According to DFT-r2SCAN, the tantalum boride Ta<sub>3</sub>B<sub>4</sub> (Immm) has a r2SCAN resistivity of a square wire of width 8 nm at 300 K of 18.4 uOhm cm.